Computed values

With r2SCAN meta-GGA, we obtain for monoclinic TiAs₂O₇ (C2/c) a stiffness coefficient c11 of 177 GPa, a stiffness coefficient c12 of 42.5 GPa, a stiffness coefficient c13 of 70.5 GPa, a stiffness coefficient c22 of 140 GPa, a stiffness coefficient c23 of 63.1 GPa and a stiffness coefficient c33 of 197 GPa.
With r2SCAN meta-GGA, we obtain for monoclinic PdPtAl₂ (P2₁) a stiffness coefficient c44 of 78.8 GPa, a stiffness coefficient c55 of 77.3 GPa, a stiffness coefficient c66 of 77.6 GPa, a stiffness coefficient c15 of 0.4 GPa, a stiffness coefficient c25 of 0.8 GPa and a stiffness coefficient c35 of 7.1 GPa.
With r2SCAN+U, we obtain for orthorhombic MgVO₃ (Pnma) a stiffness coefficient c44 of 106 GPa, a stiffness coefficient c55 of 133 GPa and a stiffness coefficient c66 of 95.8 GPa.
Calculations on Pd8Ge2Bi (C2/m) with r2SCAN meta-GGA yield a stiffness coefficient c11 of 148 GPa, a stiffness coefficient c12 of 122 GPa, a stiffness coefficient c13 of 110 GPa, a stiffness coefficient c22 of 189 GPa, a stiffness coefficient c23 of 138 GPa and a stiffness coefficient c33 of 188 GPa.
Calculations on triclinic MnNbF₆ (P-1) with r2SCAN+U yield a stiffness coefficient c24 of 14.2 GPa, a stiffness coefficient c25 of -1.3 GPa, a stiffness coefficient c26 of 2.3 GPa, a stiffness coefficient c34 of 0.8 GPa, a stiffness coefficient c35 of -3.6 GPa and a stiffness coefficient c36 of 1.1 GPa.
Calculations on ferrotapiolite (FeTa₂O₆) with r2SCAN+U yield a stiffness coefficient c11 of 268 GPa, a stiffness coefficient c12 of 174 GPa, a stiffness coefficient c13 of 154 GPa, a stiffness coefficient c33 of 360 GPa, a stiffness coefficient c44 of 78.3 GPa and a stiffness coefficient c66 of 191 GPa.
Calculations on monoclinic Ca₂RhSbO₆ (P2₁/c) with r2SCAN meta-GGA yield a stiffness coefficient c44 of 86.6 GPa, a stiffness coefficient c55 of 64.5 GPa, a stiffness coefficient c66 of 104 GPa, a stiffness coefficient c15 of -4.7 GPa, a stiffness coefficient c25 of -8.1 GPa and a stiffness coefficient c35 of 24.3 GPa.
Calculations on cubic NaGdFeH₆ (F-43m) with r2SCAN meta-GGA yield a stiffness coefficient c11 of 145 GPa, a stiffness coefficient c12 of 36.7 GPa and a stiffness coefficient c44 of 48.4 GPa.
With r2SCAN meta-GGA, we obtain for Zr3RuIr2Ga3 (P-62m) a stiffness coefficient c11 of 292 GPa, a stiffness coefficient c12 of 146 GPa, a stiffness coefficient c13 of 132 GPa, a stiffness coefficient c33 of 212 GPa and a stiffness coefficient c44 of 88.0 GPa.
With r2SCAN+U, we obtain for triclinic ScZrV₂O₆ (P1) a stiffness coefficient c45 of 2.5 GPa, a stiffness coefficient c46 of -4.1 GPa and a stiffness coefficient c56 of -9.3 GPa.
Calculations on orthorhombic UNb₂O₇ (Cmcm) with r2SCAN+U yield a stiffness coefficient c11 of 367 GPa, a stiffness coefficient c12 of 135 GPa, a stiffness coefficient c13 of 131 GPa, a stiffness coefficient c22 of 275 GPa, a stiffness coefficient c23 of 124 GPa and a stiffness coefficient c33 of 340 GPa.
With r2SCAN meta-GGA, we obtain for Ba3In3Al (C2/m) a stiffness coefficient c44 of 27.2 GPa, a stiffness coefficient c55 of 17.1 GPa, a stiffness coefficient c66 of 8.3 GPa, a stiffness coefficient c15 of -2.3 GPa, a stiffness coefficient c25 of 4.6 GPa and a stiffness coefficient c35 of -0.5 GPa.
Calculations on monoclinic Ca₃MoO₆ (P2₁/c) with r2SCAN meta-GGA yield a stiffness coefficient c46 of -6.7 GPa.
Calculations on orthorhombic MgIrPdGa (Pmmm) with r2SCAN meta-GGA yield a stiffness coefficient c11 of 269 GPa, a stiffness coefficient c12 of 140 GPa, a stiffness coefficient c13 of 122 GPa, a stiffness coefficient c22 of 310 GPa, a stiffness coefficient c23 of 85.0 GPa and a stiffness coefficient c33 of 264 GPa.
With r2SCAN meta-GGA, we obtain for monoclinic K₂U₂O₇ (P2₁/c) a stiffness coefficient c44 of 33.5 GPa, a stiffness coefficient c55 of 34.8 GPa, a stiffness coefficient c66 of 39.9 GPa, a stiffness coefficient c15 of -8.6 GPa, a stiffness coefficient c25 of -23.9 GPa and a stiffness coefficient c35 of -21.4 GPa.
With r2SCAN meta-GGA, we obtain for orthorhombic SrCo₂Ga₅ (Immm) a stiffness coefficient c11 of 136 GPa, a stiffness coefficient c12 of 45.6 GPa, a stiffness coefficient c13 of 11.0 GPa, a stiffness coefficient c22 of 144 GPa, a stiffness coefficient c23 of 48.2 GPa and a stiffness coefficient c33 of 106 GPa.